Simulation summary

the (0 1 $\bar{1}$)/($\bar{5}$ 8 $\bar{3}$) asymmetric tilt boundary of fcc rhodium with a 38.2° rotation around the common [111] axis was studied in LAK + Landauer transport (remark: the same calculation in r2SCAN missed its lab check; a form of nearly equal energy has another resistance), where its specific resistance equals 0.482 fΩ m², its average reflection probability R for electrons incident from the (0 1 $\bar{1}$) grain equals 53.1 %, its average reflection probability R for electrons incident from the ($\bar{5}$ 8 $\bar{3}$) grain equals 52.8 % and its Landauer–Büttiker conductance per unit area equals 1.099 ×10¹⁵ S/m².
Within PBEsol + Landauer transport, the asymmetric 90.0° tilt grain boundary about [110], (-1 1 0)/(0 0 -1) in bcc Mo (remark: the same calculation in r2SCAN missed its lab check) is found to have a specific resistance of 1.10 fΩ m², an average reflection probability R for electrons incident from the ($\bar{1}$ 1 0) grain of 55.9 %, an average reflection probability R for electrons incident from the (0 0 $\bar{1}$) grain of 59.2 % and a Landauer–Büttiker conductance per unit area of 0.5228 ×10¹⁵ S/m².
the Σ51 (117)[1-10] symmetric tilt grain boundary in fcc Ir was studied in LAK + Landauer transport (remark: the same calculation in r2SCAN missed its lab check), where its specific resistance equals 0.635 fΩ m², its 1 − T̄ (T̄ = mean electron transmission probability) equals 55.9 % and its Landauer–Büttiker conductance per unit area equals 0.8802 ×10¹⁵ S/m².
Within PBEsol + spin-orbit coupling + Landauer transport, the bcc W(110) / 45.8 O atoms per nm² / bcc W(110) junction (listed from the bottom up, close-packed rows parallel) (remark: the same calculation in r2SCAN missed its lab check on sharp joins of pure metals; an idealized interface; a lower structure may exist) is found to have a specific resistance of 79.3 fΩ m², a 1 − T̄ (T̄ = mean electron transmission probability) of 98.3 % and a Landauer–Büttiker conductance per unit area of 0.01241 ×10¹⁵ S/m².
Within PBEsol + spin-orbit coupling + Landauer transport, the Σ27 (115)[1-10] symmetric tilt grain boundary in CsCl-type IrAl (remark: the same calculation in r2SCAN missed its lab check on pure metals' clean boundaries) is found to have a specific resistance of 8.49 fΩ m², a 1 − T̄ (T̄ = mean electron transmission probability) of 72.8 % and a Landauer–Büttiker conductance per unit area of 0.08576 ×10¹⁵ S/m².